Computed values

PET-OMat-S (machine-learned potential) gives Nb2Co4AlGa (I-4m2) a mean atomic volume of 13.1 Å³ per atom.

HSE06 predicts that tetragonal CsRbMnCl4Br2 (No. 119) has a total magnetic moment per atom of 0.33 μB per atom.

r2SCAN gives tetragonal Ti4TaAl5 (No. 123) ((001) in-plane biaxial strain of +1.6%) a calculated energy band gap of 0.00 eV.

r2SCAN predicts that tetragonal Y2Ni4AlSi3 (No. 115) ((001) in-plane biaxial strain of +1.6%) has a cell parameter a of 4.012 Å, a c-axis lattice parameter of 9.442 Å, a calculated density of 5.724 g/cm3, an average nearest-neighbour interatomic distance of 2.461 Å, a shortest Ni–neighbor distance in the first coordination shell of 2.277 Å and a distance from nickel to the furthest atom in its first coordination sphere of 2.368 Å.

r2SCAN predicts that Ta8Re (I4/mmm) has a C33 of 340.6 GPa, a C44 of 79.09 GPa, a Poisson's ratio νH in the Hill approximation of 0.332, a vL (polycrystal) of 4.386 km/s, a vt (polycrystal) of 2.202 km/s and a ΘD (elastic) of 282.7 K.

PET-OMAD-S+D3(BJ) (machine-learned potential) gives rhombohedral Cd6HgS7 (No. 160) a ΔEf of -0.60 eV atom⁻¹.

PBEsol gives monoclinic FePd2Ni (No. 10) a mean atomic volume of 13.1 Å³ per atom.

r2SCAN gives PdAuIn (I4mm) (-0.75% uniaxial strain along [001]) a mean atomic volume of 17.7 Å³ per atom.

GW (G0W0@r2SCAN) gives tetragonal carbon dioxide (No. 136) (at 4 GPa) a calculated energy band gap of 10.51 eV.

PET-OMAD-S (machine-learned potential) predicts that tetragonal PbZnTe2 (No. 122) (remark: without LO-TO splitting) has a highest Γ-point phonon frequency of 180 1/cm.

SevenNet-l3i5+D3(BJ) (machine-learned potential) gives trigonal AuAgF6 (No. 143) (remark: doubtful: it relaxed to a cell whose proportions differ from the given one's by over 8%) a vt (polycrystal) of 1.331 km/s and a ΘD (elastic) of 178.5 K.

PBEsol predicts that orthorhombic IrCo6Ag5 (No. 65) has a calculated energy band gap of 0.00 eV.

WC gives trigonal B6P3BiSb2 (No. 156) (remark: doubtful: it includes the strain energy of another functional's geometry) a ΔEf of 0.21 eV atom⁻¹.

PET-MAD-S 1.6 (machine-learned potential) gives orthorhombic Y5NbZn6 (No. 71) a bulk modulus of 70 GPa.

MACE-MPA-0 (machine-learned potential) gives hexagonal Mn2Ge (No. 189) (remark: doubtful: it relaxed to a cell whose proportions differ from the given one's by over 8%) a lowest zone-centre optic mode frequency (negative when imaginary) of 105.3 1/cm.

PBEsol gives rhombohedral In5NSb4 (No. 160) a calculated energy band gap of 0.00 eV.

r2SCAN+D3(BJ) gives orthorhombic C2N2S2Se (No. 62) ((001) in-plane biaxial strain of +3.6%) a distance from carbon to the furthest atom in its first coordination sphere of 1.163 Å and an εzz (z normal to the (001) plane) of -3.279 %.

HSE06 gives tetragonal Rb2CdSnTe4 (No. 121) a calculated energy band gap of 1.68 eV.

HSE06 predicts that orthorhombic SrAg2GeO4 (No. 23) has a calculated energy band gap of 1.10 eV.

PBEsol predicts that trigonal Cd2Mg4S5Se (No. 156) (strained +1.5% in shear between [11-20] and [0001]) has a me* of 0.21 m0.

r2SCAN gives monoclinic Ni3PtAu2Cu9 (No. 8) (remark: doubtful) a mean atomic volume of 12.6 Å³ per atom.

r2SCAN+D3(BJ) gives C8H7BrO2 (P-1) (-2% biaxial strain in the (001) plane) a distance from carbon to the furthest atom in its first coordination sphere of 1.466 Å and an εzz (z normal to the (001) plane) of 2.029 %.

r2SCAN gives orthorhombic Zr3VO (No. 63) (ferromagnetic configuration) a cell parameter a of 3.302 Å, a lattice parameter b of 11.74 Å, a c-axis lattice parameter of 8.920 Å, a calculated density of 6.542 g/cm3 and an average nearest-neighbour interatomic distance of 2.415 Å.

r2SCAN-L gives tetragonal Sc5PSe4 (No. 87) (+1.6% uniaxial deformation along [100], cell otherwise fixed) a near-Fermi-level density of states (DOS, window half-width ≈ 0.2 eV) of 0.505 states/eV per atom.